First-principles data

We ran PBE on AgNi in Cmmm (remark: doubtful) and found that its mean density of states in a window of roughly ±0.2 eV centred on EF is 1.165 states/eV per atom and its spin polarization ratio near the Fermi energy is -61.68 %. When ReSTe in P-3m1 (in the unit cell of WSTe) is calculated with optB88-vdW, the mean density of states in a window of roughly ±0.2 eV centred on EF is 0.878 states/eV per atom. We ran PBE on NiIrSi2 in Pmn21 ((001)-plane biaxial strain: +1.5%) and found that its mean density of states in a window of roughly ±0.2 eV centred on EF is 0.184 states/eV per atom, its ΔE vs. the undeformed cell is 5.944 meV atom⁻¹ and its mean in-plane normal stress in the tension-positive convention is 4.687 GPa. We ran WC on V8CN in P4/mmm (under an applied pressure of 6 GPa) and found that its mean density of states in a window of roughly ±0.2 eV centred on EF is 1.252 states/eV per atom.